{"compound": "CuZnAs (110)", "space_group": "F4̄3m, cubic", "system": "8.1 Å film", "method": "r2SCAN+rVV10", "near-Fermi-level density of states (DOS, window half-width ≈ 0.2 eV) [states/eV per atom]": 0.164}
{"compound": "Mn₄AuC₂As (112̄0)", "space_group": "P6̄m2, hexagonal", "system": "4.4 Å film", "method": "DFT-PBEsol", "near-Fermi-level density of states (DOS, window half-width ≈ 0.2 eV) [states/eV per atom]": 0.648, "spin polarization ratio near the Fermi energy [%]": -9.72, "highest spin magnetic moment among all atomic sites [μB]": 2.583}